Calculated properties

Task: estimate the r2SCAN result for Zr5KN6 in P-6m2, hexagonal.
Answer: formation energy -1.73 eV per atom

Q: What does r²SCAN+rVV10 give for AlCu in Pm-3m, cubic?
A: The net magnetic moment is 0.00 μB per atom.

Task: estimate the r2SCAN result for Al2ZnSiAs4 in I-42m, tetragonal (temperature: 300, grain: 20).
Answer: lattice thermal conductivity along c at 300 K by the Boltzmann equation in r2SCAN 30.71 W/(m K)

Task: estimate the HSE06 result for HfGeBr4Cl2 in P1.
Answer: calculated least direct gap 3.95 eV

Task: estimate the PBEsol against the same mixture relaxed again result for WInO4 in Pnma, orthorhombic (compare: mixture).
Answer: energy in PBEsol above the mixture of its competing phases 78 meV per atom

Task: estimate the PBEsol result for Cs2Au5In8 in P3m1.
Answer: resistivity at 300 K of a square wire 8 nm wide, with spin-orbit coupling 38.4 μΩ cm

Task: estimate the HSE06+D3 result for Ca2TeBrCl in R3m, rhombohedral.
Answer: calculated least direct gap 3.71 eV, density 3.65 g/cm³ and energy above competing phases 34 meV/atom

Task: estimate the r²SCAN+rVV10 result for the LuTlTe2(10-17) surface in R-3m, rhombohedral.
Answer: surface energy 0.44 J/m²